DFT results

- chalcopyrite MnGeAs₂: r²SCAN0 mean atomic volume 24 Å³/atom